rev-vdW-DF2//r2SCAN+rVV10 predicts that the reaction O-SiMe3* + BCl3 → O-BCl2* + SiMe3Cl (inhibitor's displacement; following O-H* + SiMe3(NMe2) → O-SiMe3* + HNMe2; the grafted Si is bonded to one O of the surface) on α-cristobalite SiO₂(101) surface with a single-silanol density of 4.9 nm⁻² (in-plane supercell area 1.63 nm²) (remark: not checked against measurements) has an activation barrier (from the adsorbed state) of 1.81 eV, a transition-state energy (relative to the separated reactants) of 1.25 eV, a reverse barrier (from the adsorbed products) of 2.03 eV and an overall barrier (largest rise from any state to a later one, desorption included) of 1.81 eV. RPBE//rev-vdW-DF2 predicts that the Mo/Si-terminated tetragonal MoSi₂(110) surface with an adsorbed PF₃ layer (slab cell with a surface area of 1.25 nm²) (remark: not checked against measurements) has a mean adsorption energy per adsorbate (negative if bound) (5.6 per nm²) of -0.92 eV. rev-vdW-DF2//r2SCAN+rVV10 gives the reaction HfCp(NMe2)3 → C11H22HfN3* + H* (by C-H scission; HfCp(NMe2)3 = (cyclopentadienyl)tris(dimethylamido)hafnium) at a full inhibitor layer of trimethoxy(propyl)silane (bound by Si(nPr)(OMe)3 → SiC6H15O3* + ½ H2; 1.9 per nm²) on Ru(0001) (clean surface) (in-plane cell area 1.57 nm²) (remark: not checked against measurements; the inhibitors move aside, over an unknown barrier) a reaction energy (from the separated reactants to the adsorbed products) of 0.73 eV. r2SCAN ΔSCF gives an O atom (neighbours Zn at 2.01 Å (which has 5 O), In at 2.06 Å (4 O), In at 2.10 Å (6 O); 2.47 Å from the defect) at an O vacancy holding one H (charge +1; as H on metal; the missing O was bonded to 3 In and 1 Zn; nearest metals Zn at 1.8 Å, In at 2.1 Å, In at 2.5 Å, In at 2.6 Å and Zn at 3.6 Å) in amorphous 3:1:2 indium-gallium-zinc oxide (remark: not checked against measurements; a learned potential made the glass; without the cell's charged background, about 0.2 eV higher per unit of positive charge) a core-level O 1s binding-energy shift (relative to its element's mean in the defect-free film) of -0.49 eV. transition-state theory on rev-vdW-DF2//r2SCAN+rVV10 gives PCl3 adsorbed on Si0.5Ge0.5(100)-(2×1), with one Cl on each dimer atom (1.22 nm² cell, gas at 10 Pa) (remark: not checked against measurements; one random arrangement of the alloy) a log10 of the equilibrium fractional coverage by the intact molecule, ignoring reactions (250 °C) of -10.0. optB86b-vdW on r2SCAN geometries gives cobalt interstitial migration in titanium diboride (TiB₂) (P6/mmm) (remark: not checked against measurements; may not be converged with the cell's size) a solution energy at the highest saddle (against bulk Co) of 7.03 eV. transition-state theory with Eckart tunneling on ωB97M-V//ωB97X-D3(BJ) gives the reaction ZrCl₄(g) + Si₂H₆(g) → Zr(SiH₃)Cl₃(g) + SiH₃Cl(g) (remark: not checked against measurements) a log10 of the rate constant in cm³ molecule⁻¹ s⁻¹ (100 °C, high-pressure limit) of -35.4, a log10 of the rate constant in cm³ molecule⁻¹ s⁻¹ (200 °C, high-pressure limit) of -30.9, a log10 of the rate constant in cm³ molecule⁻¹ s⁻¹ (300 °C, high-pressure limit) of -28.0 and a log10 of the rate constant in cm³ molecule⁻¹ s⁻¹ (400 °C, high-pressure limit) of -25.9. LAK on r2SCAN geometries predicts that an H atom (of a hydroxyl; nearest O at 0.974 and 2.93 Å; its O has Zn at 2.23 Å (which has 4 O), Zn at 2.28 Å (5 O), In at 2.35 Å (6 O), In at 2.44 Å (6 O)) at interstitial H (charge -1; as a hydroxyl; nearest metals Zn at 2.5 Å, Zn at 2.6 Å, In at 2.7 Å, In at 2.9 Å and Zn at 2.9 Å) in amorphous 2:1:3 indium-gallium-zinc oxide (remark: such values missed their lab check, which had only other elements; a learned potential made the glass; it may ionize in a larger cell; metals trap two of the electrons, and in HSE06 such forms are almost never as stable as charge +1) has a quadrupole coupling C_Q of ²H of 0.282 MHz and a field-gradient asymmetry η of 0.02.